DFT results

Ca₃Hg₂As₄ in C2/m, No. 12 by DFT (PBEsol) -> DOS near E_F (about ±0.2 eV) 0.129 states/eV per atom, isotropic shear modulus μ (Hill approximation) 27.43 GPa, aggregate Young's modulus Y (VRH) 69.67 GPa, Poisson's ratio (Hill) 0.270, longitudinal wave speed c_L in a polycrystal 3.642 km/s, v_t (polycrystal) 2.045 km/s
La₃Ru₂Al₃ in C2/m, No. 12 by DFT (PBEsol) -> DOS near E_F (about ±0.2 eV) 0.598 states/eV per atom, isotropic shear modulus μ (Hill approximation) 31.98 GPa, aggregate Young's modulus Y (VRH) 83.57 GPa, Poisson's ratio (Hill) 0.306, longitudinal wave speed c_L in a polycrystal 4.255 km/s, v_t (polycrystal) 2.248 km/s
V₃Re₃Sb₂ in R32, No. 155 by hybrid DFT (HSE06) -> DOS near E_F (about ±0.2 eV) 0.425 states/eV per atom
PrRhNiPbSb in P4/nmm, No. 129 by PBEsol+SOC -> DOS near E_F (about ±0.2 eV) 2.211 states/eV per atom, maximum local spin moment 1.967 Bohr magnetons, largest magnitude of the atomic orbital moment μ_L 1.761 Bohr magnetons
MoReGaC in P3̄m1, No. 164 by rMGGAC -> DOS near E_F (about ±0.2 eV) 0.874 states/eV per atom
NiPt3Te4 in Fmmm, +3% biaxial strain in the (001) plane, other dimensions held by WC -> DOS near E_F (about ±0.2 eV) 0.396 states/eV per atom
ScTe in P6₃/mmc, No. 194, +2% biaxial strain in the (0001) plane, other dimensions held by hybrid DFT (HSE06) -> DOS near E_F (about ±0.2 eV) 0.453 states/eV per atom, energy relative to the unstrained structure 8.961 meV/atom, average in-plane stress (tensile positive) 2.731 GPa
Co₂NiPd in P4/nmm, No. 129, on the lattice of Co2PtPd by DFT (PBEsol) -> DOS near E_F (about ±0.2 eV) 1.245 states/eV per atom, spin polarization ratio near the Fermi energy -70.98 %, maximum local spin moment 1.920 Bohr magnetons, element-resolved orbital moment for the most magnetic element 0.096 Bohr magnetons
Hf₃TiPt₆ in Amm2, No. 38, +1% biaxial strain in the (001) plane, other dimensions held by DFT (PBEsol) -> DOS near E_F (about ±0.2 eV) 0.507 states/eV per atom, energy relative to the unstrained structure 4.725 meV/atom, average in-plane stress (tensile positive) 4.561 GPa
WCo₇ in Fm3̄m, No. 225, +1% biaxial strain in the (001) plane by DFT (LDA) -> DOS near E_F (about ±0.2 eV) 1.232 states/eV per atom, spin polarization ratio near the Fermi energy -24.09 %, maximum local spin moment 1.605 Bohr magnetons, MCA energy (positive for easy-axis anisotropy) -0.032 meV/atom, K_MCA (> 0 for an easy axis) -0.487 MJ/m³, element-resolved orbital moment for the most magnetic element 0.046 Bohr magnetons
FeNiB₂ in Amm2, No. 38 by AM05 -> DOS near E_F (about ±0.2 eV) 0.471 states/eV per atom, avg. Fermi velocity v_F 2.940 10⁵ m/s, spin polarization ratio near the Fermi energy 3.93 %, maximum local spin moment 0.893 Bohr magnetons
Ti₂Co₃NiSiGe₃ in P1, No. 1 by hybrid DFT (HSE06) -> DOS near E_F (about ±0.2 eV) 0.408 states/eV per atom
L12 TiIr₃, at 2 GPa by WC -> DOS near E_F (about ±0.2 eV) 0.683 states/eV per atom, avg. Fermi velocity v_F 4.854 10⁵ m/s
Mg₇Zn in P6̄m2, No. 187, +0.5% uniaxial strain along [1-100] by DFT (LDA) (remark: doubtful) -> DOS near E_F (about ±0.2 eV) 0.296 states/eV per atom
Ta₂MnOs in P4/mmm, No. 123 by SOGGA -> DOS near E_F (about ±0.2 eV) 0.749 states/eV per atom, avg. Fermi velocity v_F 3.182 10⁵ m/s, spin polarization ratio near the Fermi energy 43.95 %, maximum local spin moment 0.322 Bohr magnetons
BaVO₂H in P4/mmm, No. 123 by PBEsol+SOC -> DOS near E_F (about ±0.2 eV) 0.397 states/eV per atom, maximum local spin moment 1.672 Bohr magnetons, largest magnitude of the atomic orbital moment μ_L 0.020 Bohr magnetons
NiAl₃ in Pmmm, No. 47, +0.8% biaxial strain in the (001) plane by vdW-DF -> DOS near E_F (about ±0.2 eV) 0.440 states/eV per atom, avg. Fermi velocity v_F 7.371 10⁵ m/s
In₂PbFeCl₆ in R3̄, No. 148 by PBEsol+SOC -> DOS near E_F (about ±0.2 eV) 0.752 states/eV per atom, maximum local spin moment 3.408 Bohr magnetons, largest magnitude of the atomic orbital moment μ_L 0.234 Bohr magnetons
CoNi₃SiGe in P3m1, No. 156 by DFT (r2SCAN) -> DOS near E_F (about ±0.2 eV) 0.558 states/eV per atom
CrPt₅ in P4/mmm, No. 123 by PBEsol+SOC -> DOS near E_F (about ±0.2 eV) 1.140 states/eV per atom, maximum local spin moment 0.413 Bohr magnetons, largest magnitude of the atomic orbital moment μ_L 0.011 Bohr magnetons
Pd₅SnAs₂ in Immm, No. 71 by HSE12s -> DOS near E_F (about ±0.2 eV) 0.349 states/eV per atom
Cs₂Eu₂PAs in P4mm, No. 99 by DFT (PBEsol) -> DOS near E_F (about ±0.2 eV) 3.236 states/eV per atom, spin polarization ratio near the Fermi energy 99.96 %, maximum local spin moment 6.609 Bohr magnetons
TiIrCo₄ in F4̄3m, No. 216, -1.2% uniaxial strain along [001] by DFT (PBEsol) -> DOS near E_F (about ±0.2 eV) 1.238 states/eV per atom, spin polarization ratio near the Fermi energy -59.03 %, maximum local spin moment 1.454 Bohr magnetons, energy relative to the unstrained structure 1.428 meV/atom, uniaxial stress (+ tensile, − compressive) -3.122 GPa
FeTi₂Si₂ in Immm, No. 71, +4.5% shear strain between [001] and [010] by hybrid DFT (HSE06) -> DOS near E_F (about ±0.2 eV) 0.478 states/eV per atom, energy relative to the unstrained structure 10.62 meV/atom, shear stress component 5.654 GPa